Computed values

We ran LAK on r2SCAN geometries on a Ga atom (neighbours O at 1.81, 1.84, 1.87 and 1.90 Å; nearest metal Zn at 3.18 Å; 4.14 Å from the defect) at an O vacancy holding one H (charge 0; as H on metal; the missing O was bonded to 4 In; nearest metals In at 2.2 Å, In at 2.3 Å, In at 2.6 Å, In at 2.7 Å and Ga at 3.6 Å) in low-density amorphous InGaZnO4 (5.53 g/cm³) (remark: a learned potential made the glass; this form is never the stable one in HSE06) and found that its local s spin magnetization inside the PAW sphere is 0.004 electrons, its p-orbital spin population in the atom's PAW sphere is 0.004 electrons and its l = 2 spin population in the atom's PAW augmentation sphere is 0.001 electrons.